Calculated properties

| Compound | System | Functional | Remark | Solution energy at the most stable site (relative to the free gas, negative if bound, median of 5 cells) [eV] | Incorporation energy with zero-point correction at the most stable site (from the free gas, negative if exothermic, median over 5 cells) [eV] |
|---|---|---|---|---|---|
| amorphous SiOCN containing 11 atomic percent hydrogen (modeled as Si₄₀O₄₀N₁₈C₁₀H₁₄) | one NO molecule | r2SCAN+rVV10 | not checked against measurements; the glass is a bond-switching model; the search can miss sites where the gas takes an electron or reacts | -0.38 | -0.35 |